{"formula": "amorphous InGaZnO4 (a-InGaZnO4)", "case": "In atom (bonded to 4 O; 3.15 Å from the defect) at interstitial H (charge -1; as H on metal; nearest metals In at 1.8 Å, In at 1.8 Å, Ga at 2.7 Å, Ga at 3.1 Å and In at 3.2 Å)", "xc": "r2SCAN", "remark": "such values missed their lab check, which had only other elements; a learned potential made the glass; usually not the lowest form at this charge", "quadrupole coupling C_Q of ¹¹⁵In [MHz]": -165, "field-gradient asymmetry η": 0.54}